a learned potential (on structures that it relaxed and DFT didn't) run on dimolybdenum carbide [Pbcn, No. 60], ion: Mo, by: vacancy, directions: 1 finished: migration barrier for Mo by vacancies along the easiest path, by a learned potential = 2.44 eV